First-principles data

InRh₂Fe (Fm3̄m), Ag substituting for Rh (AgRh), site fraction 1/16; r2SCAN+rVV10 (remark: doubtful: it includes the strain energy of another functional's geometry); substitution energy: 1.42 eV
GaRbBr₆ (P1), S substituting for Br (SBr) (site 3 of 6), site fraction 1/18; r2SCAN meta-GGA (remark: doubtful: it includes the strain energy of another functional's geometry); substitution energy: 2.43 eV
NaInP (C2/m), Si substituting for P, 1 in 12; BLYP+D3 (remark: doubtful: it includes the strain energy of another functional's geometry); substitution energy: 1.62 eV
Al₄Ni₂Mn (R3̄m), Zn substituting for Ni (ZnNi), site fraction 1/8; DFT (PBEsol); substitution energy: 1.22 eV
hcp silver, substitutional Li dopant (LiAg), site fraction 1/36; AM05 (remark: doubtful: it includes the strain energy of another functional's geometry); substitution energy: -0.49 eV
Cd5HgS3Se3 (P3m1), Mn substituting for Cd (site 1 of 5), 1 in 15; r2SCAN+rVV10 (remark: doubtful: it includes the strain energy of another functional's geometry); substitution energy: -0.50 eV
NaGaO₂ (sodium gallate) (I4̄2d), Mg substituting for Na (MgNa), site fraction 1/8; DFT (PBEsol); substitution energy: 0.20 eV
tetragonal silver indium selenide, Ir substituting for Ag (IrAg), site fraction 1/8; r2SCAN+D3(BJ); substitution energy: 2.72 eV
LuMn4Al8 (C2/m), Sn substituting for Al (14-fold site), 1 in 16; r2SCAN meta-GGA; substitution energy: 0.86 eV
Y2BiO2 (I4/mmm), Sn substituting for Bi, 1 in 5; DFT-LDA (remark: doubtful: it includes the strain energy of another functional's geometry); substitution energy: 0.67 eV
Al₅InSb₆ (Pm), Ge substituting for Sb (GeSb) (site 6 of 6), site fraction 1/12; DFT (PBEsol); substitution energy: 0.78 eV
L12 TiAl3 (Pm-3m), Cu substituting for Ti, 1 in 8; MACE-MPA-0 (machine-learned potential); substitution energy: 1.61 eV